DFT results

| Formula | Space group | Case | Functional | Substitution energy [eV] |
|---|---|---|---|---|
| ZrCuScSe4 | Imma, orthorhombic | Sr_{Sc} center, substitution level 1/4 | r2SCAN+D3(BJ)-ATM | 1.36 |
| InWO4 | P2_1/c, monoclinic | N_{O} center (2-fold site), substitution level 1/16 | r2SCAN | 2.40 |